Computed values

When Y3HgTe2 (103) (space group Immm, no. 71) (sites: 1) is calculated with RPA, on RPBE's structures, the adsorption energy of H in the RPA is -0.24 eV.
When BaBi3Fe3TiO12 (space group P1, no. 1) is calculated with r²SCAN, the shear modulus is 44 GPa and the Young's modulus is 112 GPa.
When Ti3TcZn2 (10-10) (space group P-3m1, no. 164) is calculated with r²SCAN, the adsorption energy of F by r2SCAN is -2.19 eV.
When Ba4InSbO8 (space group Cmmm, no. 65) is calculated with r2SCAN+rVV10, the volume is 16.4 Å³/atom.
When Fe4CoAl2 (space group R-3m, no. 166) is calculated with r²SCAN, the density is 6.67 g/cm³, the energy above competing phases is 72 meV/atom, the cohesive energy is 4.56 eV/atom and the states at Fermi level is 0.71 per eV per atom.
When NdNiAl4 (space group Cmcm, no. 63) is calculated with r²SCAN, the energy of formation is -0.57 eV/atom.
We ran r2SCAN+rVV10 on BaMg(CO3)2 (space group R-3c) and found that its depth of the self-trapped hole's level is 2.04 eV and its hole self-trapping energy is 0.82 eV.
When BiSn16(BF4)7F28 (space group Cm, no. 8) (no spin) is calculated with r2SCAN+rVV10, the computed band gap is 4.34 eV.
We ran RPBE on Mg5AgGa2 (space group I4/mcm, no. 140) (slab: large) and found that its adsorption energy of Cl by RPBE is -1.882 eV.
We ran r2SCAN+rVV10 on the (1-21) surface of Ga2TeS5 (space group P1) and found that its surface energy is 0.36 J/m2.
When Hf3Co8Cu (space group R3m, no. 160) is calculated with r²SCAN, the net moment is 0.82 μB/atom.
When ordered InSb0.5As0.5 (space group P-4m2, no. 115) (face: (0 0 1)) is calculated with r²SCAN, the share of the equilibrium shape on {001} is 0.0 %.